Calculations on the gas-phase ion-pair formation e⁻ + ScCl2(OEt) → ScCl(OEt)⁺ + Cl⁻ + e⁻ with ωB97M-V//ωB97X-D3(BJ) (remark: not checked against measurements) yield a 0 K thermochemical limit for the reaction of 7.93 eV.